We ran r2SCAN+rVV10 on SiH3(NSi2H6) adsorbed on bare TiN(100) (1.16 nm² cell) and found that its d_min(Si_molecule–N_surface) is 1.75 angstrom, its d_min(H_molecule–Ti_surface) is 1.98 angstrom, its d_min(N_molecule–Ti_surface) is 2.41 angstrom, its max. Δd/d_0 of the molecule's Si-H bonds on adsorption is 10 % and its q_Bader of the adsorbed molecule is 0.05 e.

We ran r2SCAN+rVV10 on SiH2I2 adsorbed on a-Si3N4 surface bearing 4.3 NH2 groups and 4.3 NH groups per nm² (cell footprint 1.16 nm²) (remark: one patch of a glass that a learned potential made; the adsorbed molecule has a nearly broken bond; the slab has a lower form) and found that its d_min(Si_molecule–N_surface) is 1.88 angstrom, its max. Δd/d_0 of the molecule's Si-I bonds on adsorption is 21 % and its q_Bader of the adsorbed molecule is -0.01 e.